[HSE] 4H-silicon carbide (P6_3mc, no. 186), carbon–titanium defect pair (C(Si)–Ti(Si)), lowest-energy structure taken separately for each charge (remark: not checked against measurements): CTL (0/-1) referenced to the valence band edge, cell volume changed hydrostatically by -1.5% = 2.863 eV, CTL (0/-1) referenced to the valence band edge, cell volume changed hydrostatically by +1.5% = 2.778 eV, CTL (0/-1) referenced to the valence band edge, -2% in-plane biaxial strain on (001) = 2.874 eV, CTL (0/-1) referenced to the valence band edge, +2% in-plane biaxial strain on (001) = 2.599 eV, CTL (0/-1) from the valence band edge at -1% strain, [100] uniaxial loading, most favourable orientation = 2.770 eV, CTL (0/-1) from the valence band edge at +1% strain, [100] uniaxial loading, most favourable orientation = 2.745 eV
[ωB97M-V/SMD//B3LYP-D4] the first transition state in the aqueous cleavage of the Si-Ge bond of Si(OH)2-Ge on an edge of a ten-atom cage cut from silicon and capped with H, as on a (100) face, with Si elsewhere (a cluster model of SiGe) by HF2⁻, 3 further explicit waters, etchant at 1 mol/L, associative path; at this point: Si-F forms: Wiberg index of the scissile Si–Ge bond to the leaving group = 0.80, central Si atomic charge (IAO) = 1.23 e, IAO charge q(Ge) of the leaving atom = -0.20 e, WBI of the forming Si–F bond = 0.20
[ωB97X-D3(BJ)] vapor-phase exchange reaction [Nb(N(CH3)2)5] + Si2H6 → [NbH(N(CH3)2)4] + CH3N(CH3)SiH2SiH3: 298 K reaction entropy at 1 bar = 60.4 J/(mol K), ZPE contribution to the enthalpy of reaction = 0.6 kJ/mol
[HISS] oxygen vacancy with incorporated chlorine near the interface between amorphous La2O3 and the amorphous SiO2 beneath it, z = 0.5 Å into amorphous La2O3, with z = 0 at interface 1 (remark: one site in one model; includes a wider rearrangement of the stack; its depth differs with its charge; not checked against measurements): E_bind of Cl (isolated-atom reference, positive = stable against loss of the atom), same charge 0 with and without the atom = 2.73 eV, binding energy of Cl relative to a free Cl atom (positive if bound), Fermi level at the CBM of amorphous La2O3 = 4.58 eV
[r²SCAN] Ta2AlC (P6_3/mmc, no. 194), silicon-on-aluminum substitution: Si Bader charge = -1.20 e, Si magnetic moment = 0 μ_B, defect relaxation volume = -3.1 Å³, closest Si-Ta contact = 2.80 angstrom, closest Si-Al contact = 3.12 angstrom
[PBEsol on HSE06 geometries] diamond cubic silicon, gallium–tellurium defect pair (Ga(Si)–Te(Si)), charge 0, spin 1/2, about C3v symmetry, nucleus: Si with 4 Si at 2.36 Å, 4.48 Å from the atom with the most spin, mean of 3 alike, the lower in isotropic coupling's size of 2 such (remark: the cell is far too small for this state; sensitive to the k-mesh): ∫(ρ↑ − ρ↓) dV over the atom's Voronoi cell = 0.002 electrons
[PBE0-D3(BJ)/SMD//B3LYP-D4] aq. reaction producing SiH3(OH) + GeF2(OH)2 from H2O + GeF2(OH)(OSiH3), 1 M undissociated species in pure water, implicit solvent only (remark: checked against only a few measurements): ΔG of reaction (25 °C) = -6.8 kJ/mol
[HISS] interstitial H in amorphous In-Ta oxide (In:Ta = 5:1), mean over sites (remark: a learned potential made the glass; not checked against measurements; single trapped electrons weren't searched, and may be lower in hybrids; some of its traps are shallow in r2SCAN, and may ionise in a larger cell): charge-state transition level (−/+) under the CBM = -0.25 eV, (+1/-1) charge transition level below the conduction band minimum, after any downhill hop in each charge state = -0.28 eV
[r²SCAN+rVV10] pristine (0001) facet of α-Al2O3, etch step PF3(g) → F (on 1 Al) + PF2 (on 1 Al and 1 O), with the surface's Al-O parted (PF3 breaking its P-F bond), lateral cell size: 1.37 nm² (remark: so low a frequency is only rough): lower bound on the imaginary frequency of the transition state = 119 1/cm
[transition-state theory with Eckart tunneling on r²SCAN-D4//ωB97X-D3(BJ)] gas-phase protolysis Hf(N(CH3)2)4 + (CH3)3CNH2 → Hf((CH3)3CNH)(N(CH3)2)3 + HN(CH3)2 (remark: the same calculation in ωB97M-V missed its lab check on rates): common logarithm of the high-pressure limiting rate coefficient in cm³ molecule⁻¹ s⁻¹ at 100 °C = -16.7, common logarithm of the high-pressure limiting rate coefficient in cm³ molecule⁻¹ s⁻¹ at 200 °C = -16.6, common logarithm of the high-pressure limiting rate coefficient in cm³ molecule⁻¹ s⁻¹ at 300 °C = -16.5, common logarithm of the high-pressure limiting rate coefficient in cm³ molecule⁻¹ s⁻¹ at 400 °C = -16.3
[ωB97X-D3(BJ)] vapor-phase conversion of RhF6 and GeH3 into RhF5 and GeH3F by an abstraction mechanism: first product's Hirshfeld charge on rhodium = 0.99 e, newly formed Ge–F bond distance in product 2 = 1.75 angstrom, MBO(Ge–F) for the new bond in the second product = 0.92, Hirshfeld atomic charge of Ge in the second reaction product = 0.41 e
[r²SCAN] N dopant at the O site of amorphous Ga-Zn-O with cation ratio Ga:Zn = 5:1, O site originally coordinated by three Ga at 1.84, 1.88 and 1.90 Å, Fermi level at the CBM, relative to ½N2 and ½O2 (remark: a learned potential made the glass; not checked against measurements, and a related check on crystals missed; a single hole may be bound too weakly; one site in one model): formation energy in charge state 0 = 4.39 eV
[PBEsol on HSE06 geometries] HfSiO4 (I41/amd), Ni on Hf's site, charge -1, spin 3/2, about Cs symmetry, nucleus: O with 1 Si at 1.62 Å and 1 Hf at 2.09 Å, 2.35 Å from the atom with the most spin: ¹⁷O isotropic hyperfine coupling constant = -12.6 MHz, ¹⁷O anisotropic HFCC A_aniso (A∥ = A_iso + 2A_aniso) = -8.55 MHz, ¹⁷O NQCC = 3.63 MHz, ∫(ρ↑ − ρ↓) dV over the atom's Voronoi cell = 0.154 electrons
[HISS] O vacancy in the vicinity of the a-Al2O3/a-ZrO2 interface, interface 1, depth 3.2 Å into a-ZrO2, 3 zirconium neighbors (remark: one site in one model; the glass itself may hold the carrier; a lower structure may be missing; the same calculation in HSE06 missed its lab check): (+2/0) charge transition level above the VBM of amorphous ZrO2 = 5.04 eV
[HSE06 on r²SCAN geometries] a-GaZnO (Ga:Zn = 1:5), O atom (bonded to 4 Zn; 3.31 Å from the defect) at an O vacancy (charge 0; the missing O was bonded to 4 Zn; nearest metals Zn at 1.5 Å, Zn at 1.5 Å, Zn at 1.9 Å, Zn at 2.4 Å and Zn at 3.4 Å) (remark: such values missed their lab check; a learned potential made the glass): ¹⁷O QCC (C_Q) = 2.42 MHz
[r²SCAN] amorphous In-Ga oxide (In:Ga = 1:5), Ga atom (bonded to 6 O; 3.67 Å from the defect) at an O vacancy holding one H (charge +1; as H on metal; the missing O was bonded to 1 In and 2 Ga; nearest metals Ga at 1.7 Å, Ga at 1.8 Å, In at 2.6 Å, Ga at 3.3 Å and In at 3.7 Å) (remark: not checked against measurements; a learned potential made the glass; without the cell's charged background, about 0.2 eV higher per unit of positive charge; with the core hole its sign may differ): initial-state Ga 1s core-level binding energy shift relative to the Ga average in the defect-free film = -0.10 eV, initial-state Ga 1s core-level shift (CLS) from the same atom's binding energy in the pristine structure = 0.11 eV
[LC-ωPBE-D3(BJ)/SMD//B3LYP-D4] cleavage of the Si–O bond in the Al silicate model cluster SiF3-OAl(OH)2(H2O) by aqueous HF2⁻, microsolvated by 3 extra waters, 1 mol/L etchant, associative route, not the most favorable path found (remark: this method missed its lab check; the metal has fewer neighbors than in many solids, so may react far more easily than its film; the metal may hold too few waters; forms with a further bridge, which can be much lower, were left out): Gibbs free energy barrier at 25 °C (largest rise from the reactants or any preceding minimum) = 51.6 kJ/mol
[rev-vdW-DF2] SiH2CH3 adsorbed on Si-terminated IrSi(011) (axes b < a < c) precovered with 2.5 CH2CHCH2 per nm², periodic surface cell of 1.57 square nanometres (remark: this method missed its lab check on clean surfaces): formation energy E_f with respect to gaseous CH4, SiH4 and H2 = -1.43 eV, ΔE_ads relative to the clean surface (positive = weaker adsorption) = -0.09 eV
[r²SCAN] amorphous In-Ga-Zn oxide (In:Ga:Zn = 5:1:6), In atom (bonded to 5 O; to 6 O without the defect; 2.40 Å from the defect) at an O vacancy (charge +2; the missing O was bonded to 3 In; nearest metals In at 2.1 Å, In at 2.3 Å, In at 2.4 Å, In at 3.0 Å and In at 3.2 Å) (remark: such values missed their lab check, which had only other elements; a learned potential made the glass): C_Q(¹¹⁵In) = 200 MHz, electric field gradient asymmetry parameter = 0.27
[r²SCAN+rVV10] α-cristobalite SiO2(101) with 4.9 single silanols per nm², reaction Ga-O-H* + ZnEt2 → Ga-O-ZnEt* + C2H6 (next cycle's ligand exchange; following O-H* + GaMe3 → O-GaMe2* + CH4 and then O-GaMe2* + H2O → O-GaMe(OH)* + CH4 and then O-GaMe(OH)* + H2O → O-Ga(OH)2* + CH4; the grafted Ga is bonded to one O and one OH of the surface), 1.63 nm² cell (remark: the starting surface has a lower form; charges from the smooth valence density): Bader atomic charge on the reacting O centre at the saddle point = -1.25 e, Bader atomic charge on the reacting H centre at the saddle point = 0.44 e, Bader atomic charge on the reacting Zn centre at the saddle point = 0.93 e, Bader atomic charge on the reacting C centre at the saddle point = -0.39 e
[r²SCAN] a-InZnO (In:Zn = 5:1), O atom (bonded to 3 In and 1 Zn; 3.12 Å from the defect) at an O vacancy holding one H (charge +1; as H on metal; the missing O was bonded to 4 In; nearest metals In at 2.0 Å, In at 2.4 Å, In at 2.5 Å, In at 2.7 Å and Zn at 3.1 Å) (remark: not checked against measurements; a learned potential made the glass; without the cell's charged background, about 0.2 eV higher per unit of positive charge; with the core hole its sign may differ): initial-state O 1s core-level binding energy shift relative to the O average in the defect-free film = 0.30 eV, initial-state O 1s core-level shift (CLS) from the same atom's binding energy in the pristine structure = 0.14 eV
[rev-vdW-DF2] N migration toward the Si/Ti-terminated (0001) face of Ti5Si3 from just beneath it, N coverage 4.2 atoms/nm² (2 per cell), most weakly bound atom moving from its most stable subsurface site (depth ≤ 2.15 Å) to its most stable surface site, the rest staying adsorbed (remark: not checked against measurements; a whole plane shifted sideways, so it may depend on the slab's size; a lower route may have been missed): zero-point-exclusive overall barrier height = 3.03 eV
[r²SCAN molecular dynamics] HfO2, recoiling Hf atom, monoclinic baddeleyite structure, axes a < b < c, β = 99°, bonded to 7 O, 192-atom cell at 0 K, kicked about 3° off [-100], 46° from pointing at a bonded neighbour, on a line that passes 0.9 Å from the O atom 3.4 Å ahead, one trajectory after a recoil of 46.9 eV: displacement of the primary knock-on atom from its lattice site at 92.2 fs = 3.78 angstrom, displacement of the primary knock-on atom from its lattice site at 137.99 fs = 3.83 angstrom, displacement of the primary knock-on atom from its lattice site at 206.23 fs = 3.68 angstrom, displacement of the primary knock-on atom from its lattice site at 311.58 fs = 3.78 angstrom, displacement of the primary knock-on atom from its lattice site at 463.56 fs = 3.95 angstrom, displacement of the primary knock-on atom from its lattice site at 694.85 fs = 4.56 angstrom
[r²SCAN+rVV10 on rescaled rev-vdW-DF2 geometries] subsurface interstitial O under the Si-terminated PtSi(011) surface, axes b < a < c, the most weakly bound atom of an adsorbed layer of 5.1 O atoms/nm² (4 per cell), with the others left on the surface, most stable site up to 2.37 Å deep (remark: the same calculation in rev-vdW-DF2 missed its lab check on pure metals; the layer reconstructs the surface, and other reconstructions may be lower; a whole plane shifted sideways, so it may depend on the slab's size; metastable, as a structure with a displaced host atom lies over 1 eV lower): energy relative to the adsorbed state O* = 2.99 eV
[r²SCAN] amorphous Ga-Zn oxide (Ga:Zn = 1:2), O atom (bonded to 1 Ga and 2 Zn; 2.69 Å from the defect) at interstitial H (charge -1; as H on metal; nearest metals Zn at 1.6 Å, Zn at 1.6 Å, Ga at 3.0 Å, Zn at 3.5 Å and Zn at 3.6 Å) (remark: such values missed their lab check; a learned potential made the glass; usually not the lowest form at this charge; includes a lasting rearrangement of the glass): ¹⁷O QCC (C_Q) = 4.83 MHz, electric field gradient asymmetry parameter = 0.18
[ωB97M-V//r²SCAN+rVV10] LaCl3(10-10), reaction La(acnac)2* + Cl* + Hacnac(g) → La(acnac)3* + HCl(g) (acnac = 4-iminopent-2-en-2-olate) at a top La atom (originally bonded to 8 Cl), in-plane supercell area: 1.96 nm2 (remark: not checked against measurements; a state may be metastable): reaction energy of the ligand uptake step = 0.69 eV
[r²SCAN+rVV10] polar orthorhombic (Pca21) HfO2 with Cr on 12.5% of the cation sites and compensating vacancies on 3.12% of the O sites, stress-free, one quasi-random Hf28Cr4O62 cell, uniform polarization reversal with the polar and spacer layers swapping roles: mean anion displacement relative to the cations = 0.488 angstrom, effective charge per anion over the polarisation reversal path = -1.92 e
[HSE] BN (F-43m), Mg on B's site next to Mg on B's site, charge 0, spin 1, about C2v symmetry, nucleus: N with 3 B at 1.51 to 1.53 Å and 1 Mg at 1.84 Å, 2.75 Å from the atom with the most spin, mean of 2 alike (remark: probably depends on the cell's size): nitrogen-14 hyperfine interaction tensor eigenvalue closest to zero = -0.43 MHz, ¹⁴N principal hyperfine coupling constant (middle by magnitude) = -0.52 MHz, A(¹⁴N) principal value (largest in magnitude) = 10.4 MHz, core contribution to A_iso(¹⁴N) = -3.81 MHz
[r²SCAN] zinc-blende AlP (F-43m), Ta on Al's site, charge +2: Ta–P distance to the 4 nearest P neighbors = 2.39 angstrom, harmonic tantalum–phosphorus stretch constant for the 4 closest phosphorus atoms = 11.3 eV/Å²
[ωB97M-V//ωB97X-D3(BJ)] gas-phase dissociative ionization e⁻ + CoCp(CO)(thf) → CoCp(CO) + THF⁺ + 2 e⁻, thf: tetrahydrofuran (remark: not checked against measurements; a ground state's spin is unsure): thermodynamic energy threshold E_thr at 0 K = 9.72 eV
[HSE06 ΔSCF on r²SCAN geometries] a-InGaO (In:Ga = 1:1), O atom (of a hydroxyl; neighbours Ga at 1.88 Å (which has 4 O), In at 2.12 Å (6 O); H at 0.994 Å; 0.99 Å from the defect) at interstitial H (charge +1; as a hydroxyl; nearest metals Ga at 2.5 Å, In at 2.7 Å, In at 2.7 Å, Ga at 2.8 Å and In at 3.1 Å) (remark: a learned potential made the glass; without the cell's charged background, about 0.2 eV higher per unit of positive charge): oxygen 1s core-level binding energy minus its mean value in the film without defects = 0.91 eV
[r²SCAN] a-GaZnO (Ga:Zn = 1:1), O atom (bonded to 2 Ga and 1 Zn; 3.17 Å from the defect) at an O vacancy holding one H (charge -1; as H on metal; the missing O was bonded to 2 Ga and 1 Zn; nearest metals Ga at 1.2 Å, Ga at 1.7 Å, Zn at 2.7 Å, Ga at 3.5 Å and Zn at 3.6 Å) (remark: not checked against measurements; a learned potential made the glass; metals trap two of the electrons; without the cell's charged background, about 0.2 eV higher per unit of positive charge; with the core hole its sign may differ): initial-state O 1s core-level binding energy shift relative to the O average in the defect-free film = -0.09 eV, initial-state O 1s core-level shift (CLS) from the same atom's binding energy in the pristine structure = -0.16 eV